{"compound": "Al3NP2", "space_group": "C222", "method": "PBEsol", "mean atomic volume [Å^3/atom]": 16.4}
{"compound": "Ge2ZrSiO6", "space_group": "Pmm2", "method": "PBEsol", "mean atomic volume [Å^3/atom]": 12.1}
{"compound": "AlSc2N3", "space_group": "P-3m1", "system": "under uniaxial strain of +1% in the [11-20] direction", "method": "r2SCAN", "mean atomic volume [Å^3/atom]": 10.4}
{"compound": "TaBiSn2O6", "space_group": "R-3", "method": "MACE-MPA-0 (machine-learned potential)", "mean atomic volume [Å^3/atom]": 15.6}
{"compound": "LiAlBr4", "space_group": "P-4m2", "method": "PET-OMat-S+D3(BJ) (machine-learned potential)", "mean atomic volume [Å^3/atom]": 24.2}
{"compound": "Hf3TiN4", "space_group": "P21/m", "system": "-1.2% biaxial strain in the (100) plane", "method": "PET-OMat-S (machine-learned potential)", "mean atomic volume [Å^3/atom]": 11.1}
{"compound": "GaZn4MgOs2", "space_group": "R-3m", "method": "PBE", "mean atomic volume [Å^3/atom]": 14.7}
{"compound": "SnHfPb2O6", "space_group": "P4/mmm", "system": "at a pressure of 20 GPa", "method": "PET-OMAD-S (machine-learned potential)", "mean atomic volume [Å^3/atom]": 12.4}